Formula	Space group	Theory	dip position in the reflection spectrum [nm]	Reflectance R(λ_dip) [%]
AuYLaSi3	No. 69	DFT-r2SCAN	420	45
ordered Sr0.5Ca0.5PdAs	No. 164	DFT-r2SCAN	660	32